First-principles data

Within r2SCAN, SrPtAs (strontium platinum arsenide) (space group P63/mmc) is found to have a mean Sr on-site force constant of 61 N/m, a mean Pt on-site force constant of 101 N/m and a mean As on-site force constant of 125 N/m.